Simulation summary

| Crystal | Symmetry | System | Method | Remark | Result | observed |
|---|---|---|---|---|---|---|
| wurtzite ZnTe | P63mc | (10-10) surface, 14.8 Å film | PBE+D4 | - | ionization energy 5.06 eV | ZnTe (cubic): ionisation energy 5.76 eV (298 K, photoelectric threshold) |
| orthorhombic MgZr2TiBi2 | Immm, No. 71 | (100) surface, film 8.3 angstroms in thickness | LDA | doubtful: it includes the strain energy of another functional's geometry | surface energy 1.25 J/m2 | - |